mBJ gives alpha-Zn3P2 in P42/nmc a computed E_gap of 1.3 eV. As measured, it has a band gap of 1.5 eV. DFT (r2SCAN) gives Mg2Nb3O8 in C2/m a volume of 12 A^3/atom. TASK gives GeSe2 in Fdd2 (+2.4% biaxial strain in the (100) plane) a computed direct gap Eg,dir of 2.505 eV. Experiment gives unstrained GeSe2 (P21/c) a band gap of 2.5 eV (crystalline). M06-HF gives In5GaP4Sb2 in Pmm2, No. 25 (+1.6% biaxial strain in the (010) plane, other dimensions held) a computed direct gap Eg,dir of 4.774 eV.